First-principles data

Crystal; Symmetry; System; Method; Remark; Result
(100) germanium substrate, originally bare with buckled dimers in a p(2×2) pattern, that has taken up 1.6 × 10¹⁴ HF/cm²; -; recoil ejection of H from the surface, kick along the outward normal to the H atom, which has 1 H-Ge bond to the surface and lies 0.15 Å below the highest atom, 1.28 nm² cell at 0 K, one trajectory after a recoil of 3.278 eV; r2SCAN molecular dynamics; -; "rise of the H (at 2.28 fs) 0.53 Å; rise of the H (at 5.35 fs) 1.05 Å; rise of the H (at 9.99 fs) 1.56 Å; rise of the H (at 16.62 fs) 2.05 Å"
zinc-blende GaP; -; phosphorus vacancy, net spin 0 μB at charge +3 and 1 μB at charge +2; HISS; "one charge is never the lowest (negative U); such values missed their lab check"; "vertical emission energy if radiative (electron capture at charge +3) 1.71 eV; vertical photoionization energy (electron release from charge +2) 2.52 eV; vertical photoionization energy (hole release from charge +3) 0.83 eV"
a-In-Zn-O (cation ratio In:Zn = 1:5); -; "In atom (bonded to 5 O; 3.11 Å from the defect) at interstitial H (charge +1; as a hydroxyl; nearest metals Zn at 2.4 Å, Zn at 2.5 Å, Zn at 2.5 Å, Zn at 2.6 Å and Zn at 2.6 Å)"; HSE06 on r2SCAN geometries; "such values missed their lab check, which had only other elements; a learned potential made the glass; includes a lasting rearrangement of the glass"; quadrupole coupling C_Q of ¹¹⁵In -126 MHz
Si(100)-2×1 with the dangling bond of every dimer atom saturated by one Br; -; etch step (*Si)2(*SiBr)SiBr + MeOH(g) → (*Si)2(*SiBr)Si(OCH3) + HBr(g) (MeOH replacing Br), 1.18 nm² cell; rev-vdW-DF2//r2SCAN+rVV10; r2SCAN+rVV10 missed its lab check on barriers; "activation barrier (from the adsorbed state) 0.84 eV; transition-state energy (relative to the separated reactants) 0.63 eV; reverse barrier (from the adsorbed products) 0.72 eV; overall barrier (largest rise from any state to a later one, desorption included) 0.84 eV"
BAs; F-43m, cubic; in uniaxial strain normal to (110), lateral lattice held; r²SCAN; -; "distance between the B-As neighbours that the load stretches most (at 15% tensile strain) 2.270 Å; distance between the B-As neighbours that the load stretches most (at 18% tensile strain) 2.315 Å; distance between the B-As neighbours that the load stretches most (at 21% tensile strain) 2.362 Å; distance between the B-As neighbours that the load stretches most (at 24% tensile strain) 2.410 Å; distance between the B-As neighbours that the load stretches most (at 27% tensile strain) 2.459 Å; distance between the B-As neighbours that the load stretches most (at 30% tensile strain) 2.509 Å"
surface dissociation step H2(ad) → 2 H(ad) on ruthenium(10-15) with a pre-existing hydrogen coverage of 14.8 atoms per nm²; -; 1.35 nm² cell; RPBE//rev-vdW-DF2; the layer has a lower arrangement that the search missed; "energy of the transition state relative to the gas-phase reactant 0.02 eV; energy of the transition state less that on the clean surface, both relative to the gas 0.30 eV"
rearranged form of bare β-Si3N4(0001); -; one impact of a neutral 35 eV Ar atom, incident along the normal, aimed at a point 0.1 Å from the middle of the widest gap between the top atoms, on a line that passes 0.24 Å from N 1.7 Å below the top and 1.54 Å from Si 1.9 Å below the top, slab at 0 K, depths below the host's highest atom, negative above it; r2SCAN molecular dynamics; one trajectory, not a mean; "kinetic energy of the projectile (at 1 fs) 35.02 eV; kinetic energy of the projectile (at 6 fs) 34.70 eV; kinetic energy of the projectile (at 11.1 fs) 32.27 eV; kinetic energy of the projectile (at 16.6 fs) 21.17 eV; kinetic energy of the projectile (at 17.9 fs) 17.76 eV; kinetic energy of the projectile (at 25.7 fs) 5.00 eV"
Ir(111), with a quarter layer of O in fcc hollows (2×2); -; "Cl atom (bonded to In, and to Ir of the surface; one of 2 alike) of intact adsorbed InCl3, coverage 0.98 per nm²"; r2SCAN+rVV10; partly dissociated, with a bond stretched by over 18%; "bond length Cl-In 2.78 Å; bond length Cl-Ir (to the surface) 2.38 Å; height above the adsorbate-free surface's top heavy atom 1.2 Å"
α-quartz SiO2; P3_221, trigonal; defect pair of a lithium interstitial and a nitrogen substitutional on oxygen, net spin 1 μB at charge -1 and 0 μB at charge -2, in a metastable form at charge -1; r²SCAN; "one charge is never the lowest (negative U); the pair isn't bound at some charges; one vibration describes it poorly; from an extrapolated curve; such values missed their lab check"; Huang Rhys factor (charge -2, from the geometry of charge -1) 100
wurtzite BeO; -; defect pair of a beryllium vacancy and a boron substitutional on beryllium, in its lowest form at each charge; r²SCAN; not checked against measurements; "lowest principal value of the elastic dipole (positive if it expands the crystal) (charge -1, Fermi level at the valence band top) -3.2 eV; middle principal value of the elastic dipole (positive if it expands the crystal) (charge -1, Fermi level at the valence band top) 3.0 eV; highest principal value of the elastic dipole (positive if it expands the crystal) (charge -1, Fermi level at the valence band top) 3.2 eV"
TaN; P-62m, hexagonal; germanium diffusing by the vacancy mechanism, on Ta's site, paired with a vacancy of Ta, rich limits set by the pure elements or spontaneous vacancies, ignoring other compounds; RPBE on r2SCAN geometries; "the same calculation in r2SCAN missed its lab check; may not be converged with the cell's size; a structure wasn't relaxed in its final electronic state; diffusion in real samples may be far faster"; "activation energy of diffusion with equilibrium vacancies (Ta-rich) 6.16 eV; activation energy of diffusion with equilibrium vacancies (N-rich) 4.20 eV"
decomposition of Ti(C6H6)2* into Ti(C6H6)* + C6H6* on the Si-terminated (021) facet of TiSi2 in the C49 structure (cell axes a < c < b); -; -; RPBE//rev-vdW-DF2; this method puts whole depositions too far uphill; reaction energy (each species adsorbed separately) -1.99 eV
cubic Y2O3; -; defect pair of a silicon substitutional on yttrium and a nitrogen substitutional on oxygen, charge +4, C1 symmetry, local vibrational mode: the 2nd highest of 6; HSE06 at r2SCAN's lattice; its lab check passed, but had no case like this; harmonic wavenumber 957 cm-1
Ta; Im-3m; Au on Ta's site at the 1/2⟨111⟩ edge dislocation, Burgers vector 1/2⟨111⟩, line along ⟨112⟩, glide plane (110), one defect per 8.0 Å of line; GGA-PBEsol; -; "distance from Au to its nearest atom (in the bulk) 2.87 Å; Löwdin charge of Au (in the bulk) 0.71 e"
single H2 molecule in an interstitial position in amorphous 1:2 In-Ga oxide; -; -; DD-PBE0; "a learned potential made the glass; not checked against measurements"; standard deviation over sites beside voids of the lowest single-hop barrier (charge 0, H2 moves to another place) 0.48 eV
metal–insulator–metal stack of o-Hf0.5Zr0.5O2 and two W(001) contacts, enriched in oxygen by 6.0 atoms per nm²; -; "O atom (bonded to 1 Al at 1.84 Å, 2 Zr at 2.12 to 2.29 Å and 1 W at 2.31 Å; bonded to the added Al; 1.4 Å outside the electrode's outer plane that the polarization points towards) at Al on W's site (0.6 Å outside the electrode's outer plane that the polarization points towards) in a stack"; r2SCAN ΔSCF; "atoms' shifts narrowly missed their lab check; one small model of the interface; the stack has a lower, rebuilt form; the oxide's binding energies are probably too high"; core-level O 1s binding energy (from the Fermi level, calibrated to one measured line) 530.66 eV